formula	symmetry	functional	result
tetragonal Zr2NiSi4SbTe	I4mm	r2SCAN meta-GGA	bulk modulus K 106 GPa
ScTaC2	I41/amd	r2SCAN meta-GGA	crystallographic density Dx 8.95 g/cc; decomposition energy (negative if stable) 19 meV/atom; cohesive energy 7.59 eV per atom; DOS at the Fermi level 0.12 per eV per atom